(211) Mg27Cd8SnTe36 surface (No. 115) by r²SCAN (remark: may be polar) -> surface energy per unit area 0.6 J/m²
(101) YPd2Si surface (No. 62) by r²SCAN -> surface energy per unit area 1.4 J/m²
(10-11) Zr30In4BCBi18 surface (No. 157) by r²SCAN -> surface energy per unit area 1.1 J/m²
(02-21) Sr15SiO16 surface (No. 160) by r²SCAN (remark: may be polar) -> surface energy per unit area 0.6 J/m²